First-principles data

low-k organosilicate cluster model Si(CH3)2O(SiH2O)3 (ring), Si-O bond of Si(CH3)2-O, aqueous cleavage by HF, 3 further explicit waters, etchant at 1 mol/L, associative path / r2SCAN-D4/SMD//B3LYP-D4 (remark: this method missed its lab check; in ωB97M-V/SMD it lies below a neighboring minimum, so is no barrier from that side) / Gibbs activation energy ΔG‡ of TS1 measured from the separate reactants (2 H transfers with formation of the Si-F bond, 25 °C) 87.4 kJ mol⁻¹ / G(TS2) − ΣG(isolated reactants) for Si–O bond breaking with 2 H transfers at 25 °C 82.0 kJ mol⁻¹
reaction of the F⁻ anion with Ge(SiH3)3–OH (model compound for SiGe) that cleaves the Ge–O linkage in water, 3 further explicit waters, etchant at 1 mol/L, associative path / PBE0-D3(BJ)/SMD//B3LYP-D4 (remark: this method missed its lab check; no saddle was found, so a constrained structure stands in for it) / free energy of the Ge–F bond-forming transition state TS1 relative to the isolated reactants at 25 °C 66.3 kJ mol⁻¹